Simulation summary

InP (F-43m) with Mg on 3.12% of the In sites (6.1×10²⁰ cm⁻³), periodic array of neutral dopants, at the undoped r2SCAN+rVV10 lattice, no spin-orbit coupling
functional: LAK on r2SCAN geometries
remark: not checked against measurements
Ω$_{cell}$ × rms hole–dopant matrix element M$_{kk}$′ for k and k′ 0.53 Å⁻¹ apart at 0.23 eV from the band edge: 19 eV Å³

BHN(C(CH$_3$)(NCH$_3$))(CH$_3$)* + H* formation from BH$_2$N(C(CH$_3$)(NCH$_3$))(CH$_3$)* on a (111)-oriented Cu surface
functional: RPBE//rev-vdW-DF2
remark: the reactant is unbound in this method, so this means little
forward activation barrier from the adsorbed reactant: 0.59 eV

amorphous In$_2$O$_3$, In atom (bonded to 5 O; 2.91 Å from the defect) at interstitial H (charge -1; as a hydroxyl; nearest metals In at 2.6 Å, In at 2.7 Å, In at 2.8 Å, In at 2.9 Å and In at 2.9 Å)
functional: HSE06 on r2SCAN geometries
remark: such values missed their lab check, which had only other elements; a learned potential made the glass; it may ionize in a larger cell; metals trap two of the electrons, and in HSE06 such forms are almost never as stable as charge +1; includes a lasting rearrangement of the glass
nuclear quadrupole interaction constant C_Q(¹¹⁵In): 166 MHz

unmodified tungsten (110), ordered monolayer of the alkyne C14H26 (R-C≡CH → RCC* + ½ H2, R = dodecyl), 4.72 molecules/nm², 1 per cell
functional: BEEF-vdW on rev-vdW-DF2 geometries
remark: this kind of calculation missed its lab check; such changes were mostly too negative
Φ$_{coated}$ − Φ$_{uncoated}$: -1.03 eV